{"formula": "Co2PtPdSi2", "sg": "P4mm", "xc": "DFT-PBEsol", "formation energy [eV per atom]": -0.6}
{"formula": "MgBeHg2Te4", "sg": "I-42m, no. 121", "xc": "DFT-PBEsol", "elastic Debye temperature [K]": 174.1}
{"formula": "Na2LiAg3C6", "sg": "R32", "case": "+1.5% uniaxial strain along [11-20]", "xc": "DFT-HSE06", "calculated band gap [eV]": 3.1}
{"formula": "MgNb2O6", "sg": "P21/c", "xc": "DFT-r2SCAN", "shortest distance from Nb to another atom [Å]": 1.866}
{"formula": "LaPt3Cu2", "sg": "P6/mmm, no. 191", "xc": "r2SCAN+rVV10", "density of states within about 0.2 eV of the Fermi level [states/eV per atom]": 0.442}
{"formula": "Ti3Ga5", "sg": "Pmmm, no. 47", "xc": "TM", "volume [Å³ per atom]": 15}
{"formula": "Au3Ag2Sn", "sg": "R32, no. 155", "xc": "DFT-HSE06", "formation energy [eV per atom]": -0.1}
{"formula": "Cu2CdSnS2Se2", "sg": "C2", "xc": "DFT-HSE06", "electron effective mass [electron masses]": 0.12}
{"formula": "NSe2O", "sg": "P-1, no. 2", "case": "at 2 GPa", "xc": "HSE06+D3(BJ)", "volume [Å³ per atom]": 17}
{"formula": "BiSb3Se6", "sg": "Pm, no. 6", "xc": "PET-MAD-S 1.6+D3(BJ) (machine-learned potential)", "volume [Å³ per atom]": 28}
{"formula": "Sr2AgO4", "sg": "I4/mmm, no. 139", "xc": "MS-PBEl", "volume [Å³ per atom]": 15}
{"formula": "Ti2CuSn", "sg": "P4/mmm, no. 123", "xc": "DFT-r2SCAN", "phonon-limited resistivity at 300 K [μΩ cm]": 24}